Crystal, Space group, Case, Functional, Remark, Result
carbon (C), -, "K_{i} migration, diamond-cubic, q = +1", RPA+ on r2SCAN's orbitals, The program warned of close_contact, E_m (3D) 2.44 eV
SiC, -, "Zn migration by the interstitial mechanism, 4H, charge +2", DFT-HSE06, this method missed its lab check, migration barrier in the (0 0 1) plane 1.36 eV
gallium nitride (GaN), -, "gallium diffusion via vacancies, q = -3", DFT-HSE06, not checked against measurements, "E_m (shortest jump, 3.18 Å) 2.24 eV"
beryllium oxide (BeO), "P63mc, #186", "Cr_{i} migration, wurtzite, q = 0, unpaired electrons: 4", DFT-HSE06, -, E_m (3D) 1.78 eV
copper(I) oxide (Cu2O), "Pn-3m, #224", "W_{i} migration, cuprite, q = +2", DFT-r2SCAN, "At the lowest form or the saddle a carrier is only weakly bound, and spreads over much of the supercell; The lowest form's or the saddle's largest moves, in the smaller cell and then in HSE06, add up to over 0.8 Å, so HSE06's value is less sure", E_m (3D) 1.34 eV
germania (GeO2), "P3121, #152", "C_{i} migration, α-quartz, q = 0", DFT-HSE06, -, migration energy barrier along the [0 0 1] direction 2.77 eV
HfO2, P21/c, "In migration by the vacancy mechanism, monoclinic, on Hf's site, paired with a vacancy of Hf, charge -5", DFT-HSE06, "The guest and the vacancy have formal charges of one sign, so they may repel, and be kept together only by the definition", migration energy barrier along the [0 0 1] direction 2.96 eV; highest transition-state energy among solute hops 1.02 eV
Al2O3, R-3c, "In migration by the interstitial mechanism, corundum, charge +1", DFT-HSE06, -, migration energy barrier along the [0 0 1] direction 1.55 eV
aluminum arsenide (AlAs), -, "He_{i} migration, q = 0", DFT-HSE06, -, E_m (3D) 0.71 eV
Y3Al5O12, Ia-3d, "Ru migration by the interstitial mechanism, garnet, charge +1, unpaired electrons: 1", DFT-r2SCAN, -, migration energy barrier along the [1 1 1] direction 0.87 eV; upper bound on the 3D migration barrier 0.97 eV
gallium(III) oxide (Ga2O3), -, "Cl_{i} migration, β-phase, q = -1", DFT-HSE06, this method missed its lab check, diffusion barrier along [0 1 0] 0.23 eV
boron arsenide (BAs), -, "In_{i} migration, zinc-blende, q = +1", RPA+ on r2SCAN's orbitals, "In r2SCAN another form that isn't compact lies up to 0.4 eV below the one that the barrier counts from; r2SCAN's gap at that k-point is only 0.18 eV in one structure, and the RPA is unsure at small gaps; r2SCAN's own value at that k-point differs by 0.31 eV from that with the cell's usual sampling, so the defect's levels disperse or its state differs; this method missed its lab check", activation energy for migration at least along [1 0 0] 2.27 eV
Ca2MgWO6, P21/c, "Mg migration by the vacancy mechanism, charge: 2, path: the easiest", HSE06 on a learned potential's paths, -, migration barrier E_m 5.53 eV
BN, F-43m, "Pt migration by the interstitial mechanism, zinc-blende, charge 0", DFT-HSE06, -, E_m (3D) 4.15 eV
CdCl2-type nickel(II) chloride, "R-3m, #166", "chlorine diffusion via vacancies, ion charge: -1, path: the easiest", r2SCAN+U+rVV10 on a learned potential's paths, -, migration barrier E_m 1.17 eV
GaP, F-43m, "Hf migration by the interstitial mechanism, zinc-blende, charge +4", DFT-HSE06, -, E_m (3D) 2.40 eV
tin dioxide (SnO2), "P42/mnm, #136", "F_{i} migration, rutile, q = +1", DFT-HSE06, -, migration energy barrier along the [1 1 0] direction 1.96 eV
Ti5Ga2C3, "R-3m, #166", "titanium diffusion via vacancies, path: the easiest", r2SCAN on a learned potential's paths, -, migration barrier E_m 3.17 eV
InGaAs2, -, "Au_{i} migration, ordered zinc-blende, q = +1", DFT-HSE06, -, migration barrier in the (0 0 1) plane 0.43 eV
zinc sulphide (ZnS), -, "Si_{i} migration, zinc-blende, q = +4", RPA+ on r2SCAN's orbitals, "In r2SCAN a form with the displaced host atom further from the guest, or the host further rearranged, lies up to 0.5 eV below the lowest compact form; this method missed its lab check", E_m (3D) 2.42 eV
gallium arsenide (GaAs), -, "N_{i} migration, q = 0, unpaired electrons: 1", DFT-r2SCAN, -, E_m (3D) 1.20 eV
Ga7BN8, Cm, "Ga migration by the vacancy mechanism, charge: 3, path: the easiest", r2SCAN on a learned potential's paths, -, migration barrier E_m 1.78 eV
Al6Ge5, "R-3c, #167", "Al_{i} migration, path: the easiest", r2SCAN on a learned potential's paths, "The barrier in all three directions came out 0.08 eV below that of the easiest path, which can't be so. The two calculations differ in their size corrections or in the hops that they took to DFT, and both are that unsure", migration barrier E_m 0.33 eV
scandia (Sc2O3), "Ia-3, #206", "He_{i} migration, bixbyite, q = 0", DFT-HSE06, -, E_m (3D) 1.08 eV